compound; system; functional; remark; result
hydroxylated monoclinic HfO2(-111) surface (2.3 terminal OH/nm², 2.3 bridging OH/nm²); "F atom (in C2F3O2; bonded to C; one of 3 alike) of reacted CF3COOH (split into C2F3O2 (on Hf) and H (on O)), areal coverage of 0.76 per square nanometer"; r2SCAN+rVV10; other products may be lower; "F–C bond length 1.33 Å; height h above the top non-H atom of the adsorbate-free slab 2.9 Å"
(0001)-oriented α-Al2O3 with its surface hydroxylated to 15.3 bridging OH per nm²; "F atom (in C2F3O2; bonded to C; accepting an H bond from O; one of 3 alike) of the adsorbed product of the step OH* + CF3COOH → O2CCF3* + H2O, areal coverage of 0.73 per square nanometer"; r2SCAN+rVV10; the product may have lower forms; "F–C bond length 1.35 Å; accepted H-bond length (H···acceptor, O donor) 2.08 Å; height h above the top non-H atom of the adsorbate-free slab 2.5 Å"